[DFT (PBE)] AgBiS2 (R-3m), started as P-3m1 (remark: doubtful: it includes the strain energy of another functional's geometry): energy relative to the R-3m structure = 0.21 meV/atom
[DFT (PBE)] Mg3ZnO4 (magnesium zinc oxide) (Pm-3m): energy relative to the R-3m structure = -3.18 meV/atom